Within r2SCAN meta-GGA, a freestanding 4.04-nm-thick (111)-oriented thin film of cubic NiSi$_2$ (Fm$\bar{3}$m) (39 atomic planes, both surfaces ending in Si 0.78 Å above the adjacent Ni plane as cut, current in the [10$\bar{1}$] direction at 300 K, from atomic-sphere projections) is found to have a relative contribution of atomic layer 13 from the top (silicon) to the ballistic conductance of 1.4 %, a relative contribution of atomic layer 14 from the top (nickel) to the ballistic conductance of 4.7 %, a relative contribution of atomic layer 15 from the top (silicon) to the ballistic conductance of 1.3 %, a relative contribution of atomic layer 16 from the top (silicon) to the ballistic conductance of 1.4 %, a relative contribution of atomic layer 17 from the top (nickel) to the ballistic conductance of 4.9 % and a relative contribution of atomic layer 18 from the top (silicon) to the ballistic conductance of 1.4 %.
CH$_2$(ads) → CH(ads) + H(ads) on the Mo(111) surface was studied in rev-vdW-DF2 (remark: this method missed its lab check), where its activation energy from the adsorbed reactant equals 0.27 eV.